First-principles data

[r2SCAN+rVV10] one K atom on free-standing monolayer 1H-MoS2 with Re in place of one Mo, at the transition state for passing through: shortest K-Mo distance = 2.89 Å, deformation energy of the sheet = 7.45 eV